Computed values

initially unpassivated ruthenium (0001) surface with hydrogen adsorbed to an areal density of 7.9 atoms/nm², removal of one surface atom as Ru(g), 0.76 nm² surface cell | r²SCAN+rVV10 (remark: not checked against measurements; an upper bound) | removal energy of the most easily removed site found, with surface species providing any ligands: 8.35 eV
underdense amorphous InGaZnO₄ of density 5.53 g/cm³, O atom (bonded to 1 In, 1 Ga and 2 Zn; 3.19 Å from the defect) at an O vacancy (charge 0; the missing O was bonded to 2 In and 1 Ga; nearest metals Ga at 1.8 Å, In at 1.8 Å, In at 2.7 Å, Ga at 2.9 Å and Zn at 3.3 Å) | r²SCAN (remark: not checked against measurements; a learned potential made the glass; with the core hole its sign may differ) | initial-state chemical shift of the O 1s binding energy from its mean in the defect-free film: -0.70 eV | O 1s binding energy shift without final-state effects, relative to the same atom in the absence of the defect: -0.39 eV
hydroxylated m-ZrO₂(1̄11) slab carrying 4.5 bridging OH per nm², reaction C6H6N* + H* → aniline at a full inhibitor layer of aniline (bound by aniline + OH* → C6H6N* + H2O; 2.3 per nm²), 1.33 nm² supercell | transition-state theory on optB88-vdW//r²SCAN+rVV10 (remark: r2SCAN+rVV10 missed its lab check on layers' densities and losses) | kB T² d ln k_fwd/dT at 250 °C: 0.18 eV | log10 k_fwd (k_fwd in s⁻¹) at 250 °C: 10.9 | decadic logarithm of the reverse reaction rate constant, k in s⁻¹, at 250 °C: 9.7 | Ea for desorption of the gaseous product (Arrhenius, 250 °C): 1.66 eV | base-10 logarithm of the product desorption rate constant in s⁻¹ at 250 °C: 2.1
am-SiO₂ with a surface OH concentration of 4.1 per nm², O atom (in a molecule with no bond to the surface; bonded to H and C; donating an H bond to O) of intact adsorbed acetic acid, adsorbed at an areal density of 0.69/nm² | r²SCAN+rVV10 (remark: one small patch, and a learned potential made the glass; the surface is metastable, as it has a lower form) | interatomic distance between bonded O and H atoms: 0.99 Å | interatomic distance between bonded O and C atoms: 1.32 Å | H···O hydrogen-bond length (as donor): 1.81 Å | height relative to the topmost heavy atom of the surface before adsorption: -0.6 Å
amorphous In-Ga-Zn oxide (In:Ga:Zn = 2:1:2), O atom (bonded to 3 Zn; 3.29 Å from the defect) at an O vacancy holding two H (charge +2; as one H on metal and a hydroxyl; the missing O was bonded to 2 In and 2 Zn; nearest metals In at 2.2 Å, In at 2.6 Å, Zn at 2.7 Å, Zn at 3.0 Å and In at 3.8 Å) | r²SCAN (remark: such values missed their lab check; a learned potential made the glass; the structure isn't a minimum in HSE06) | ¹⁷O quadrupolar coupling constant C_Q: 4.91 MHz | η (EFG): 0.38
a single Mo adatom at an A step (with a square microfacet) of Cu(111) | transition-state theory on RPBE with r²SCAN+rVV10's prefactor (remark: the same calculation in r2SCAN+rVV10 missed its lab check on barriers; the adatom is metastable, as it's lower once it enters or rearranges the surface; only a scale, as the barrier is under 3 kT) | on-terrace surface-diffusion hopping rate per path at 25 °C: 2.5e+11 s⁻¹ | on-terrace surface-diffusion hopping rate per path at 100 °C: 3.3e+11 s⁻¹ | on-terrace surface-diffusion hopping rate per path at 250 °C: 4.6e+11 s⁻¹ | on-terrace surface-diffusion hopping rate per path at 400 °C: 5.6e+11 s⁻¹
lanthanum on hafnium's site in a stack of monoclinic HfO₂(010) sandwiched between Pt(111) electrodes, distance to the outermost electrode plane 10.5 Å, interface 2, in HfO₂ (monoclinic), coordination 7 O, sheet density 9.4×10¹³ cm⁻² | HSE06 (remark: one site in one model; run without spin) | defect charge state with EF aligned to the electrode Fermi level: -1 e | ΔN_Bader of the electrode due to the defect (positive for electrons gained): -0.39 | nearest-neighbor distance of the La atom, to O: 2.25 Å | net atomic charge of La from Bader analysis: 2.18 e
Al(CH₃)₃Cl(ads) on RuAl(100) with Al termination | RPBE//rev-vdW-DF2 (remark: the same calculation in rev-vdW-DF2 missed its lab check; an adsorbate has partly split) | formation energy taking Al(s), CH₄(g), HCl(g) and H₂(g) as the reference states: 0.16 eV